| Compound | Symmetry | Theory | Remark | Energy relative to the P63/m structure [meV/atom] |
|---|---|---|---|---|
| cubic tin nitride (Sn₃N₄) | I4̄3d, #220 | r2SCAN+D3(BJ)+SOC | - | 3.90 |
| γ-silicon nitride | Fd3̄m, #227 | DFT (PBE) | doubtful: it includes the strain energy of another functional's geometry | 140.6 |